First-principles data

magnesium orthostannate (Mg2SnO4) (Pbam), (010) surface plane, 9.8 Å thick | SevenNet-l3i5 (machine-learned potential) | surface formation energy: 0.87 J/m²
AgAuSSe (R3m), (11-20) surface, 6.0 Å film | PW91 (remark: doubtful: it includes the strain energy of another functional's geometry) | surface formation energy: 0.07 J/m²
iron dichloride (FeCl2) (P42/mnm), (100) surface plane, 11.9 Å thick | MACE-MPA-0 (machine-learned potential) (remark: not the ground state) | surface formation energy: -0.07 J/m²
WMo (Cmmm), (100) surface, 11.1 Å film | DFT (PBEsol) (remark: doubtful: it includes the strain energy of another functional's geometry) | surface formation energy: 3.94 J/m²
(10-10) Ru2B3 surface (P63/mmc), 10.0 Å thick | r²SCAN+D3(BJ)-ATM | surface formation energy: 2.88 J/m²
titanium monosilicide (TiSi) (Cmmm), (100) surface plane, 10.8 Å thick | DFT (PBEsol) | surface formation energy: 1.76 J/m²
(100) ScGaO3 surface (C2/m), 12.5 Å thick | DFT-LDA (remark: doubtful: it includes the strain energy of another functional's geometry) | surface formation energy: 0.79 J/m²
zirconium disilicide (ZrSi2) (Cmcm), (001) surface plane, 9.2 Å thick | DFT-LDA (remark: doubtful: it includes the strain energy of another functional's geometry) | surface formation energy: 1.83 J/m²
In2GaAl2P5 (R3m), (11-20) surface, 8.0 Å film | r2SCAN meta-GGA | surface formation energy: 0.81 J/m²
PdNiSi2 (Pmc21), (010) surface, 11.7 Å film | DFT (PBEsol) | surface formation energy: 2.02 J/m²
(110) ZrVC2 surface (P4/mmm), 8.9 Å thick | PET-OMat-S (machine-learned potential) | surface formation energy: 1.03 J/m²
(001) Co2Al5 surface (C2/m), 11.9 Å thick | PET-OMat-S (machine-learned potential) | surface formation energy: 1.09 J/m²
Ta2NbN3 (P-62c), (10-10) surface, 4.5 Å film | PET-MAD-S 1.6 (machine-learned potential) | surface formation energy: 3.12 J/m²
(100) TaIrSi2 surface (Pmn21), 8.3 Å thick | DFT-LDA (remark: doubtful: it includes the strain energy of another functional's geometry) | surface formation energy: 1.67 J/m²
(100) MoSi2-type Cr2Al surface, 7.3 Å thick | RPBE (remark: doubtful: it includes the strain energy of another functional's geometry) | surface formation energy: 2.66 J/m²
zinc-blende GaSb (F-43m), (110) surface, 11.0 Å film | PET-OMat-S+D3(BJ) (machine-learned potential) | surface formation energy: 0.67 J/m²
MgTiO3 (C2/m), (001) surface, 5.9 Å film | rigid-ion Morse (force field) | surface formation energy: 1.06 J/m²
Zr3Ga2 (P4/mbm), (100) surface, 10.9 Å film | PET-OMAD-S (machine-learned potential) | surface formation energy: 2.00 J/m²
TlSe-type TlInS2 (I4/mcm), (100) surface, 11.6 Å film | DFT (PBEsol) | surface formation energy: 0.20 J/m²
tin difluoride (SnF2) (P41212), (001) surface plane, 10.6 Å thick | SevenNet-0 (machine-learned potential) | surface formation energy: 0.14 J/m²
(11-20) CdZnTe2 surface (P3m1), 4.5 Å thick | DFT (PBE) | surface formation energy: 0.14 J/m²
(100) LaIrSi3 surface (I4mm), 8.5 Å thick | DFT (PBE) (remark: doubtful: it includes the strain energy of another functional's geometry) | surface formation energy: 1.23 J/m²
(110) δ′-dititanium nitride surface, 7.3 Å thick | DFT (PBEsol) | surface formation energy: 3.03 J/m²
(100) Zr2Au surface (I4/mmm), 8.3 Å thick | PET-OMAD-S (machine-learned potential) | surface formation energy: 1.89 J/m²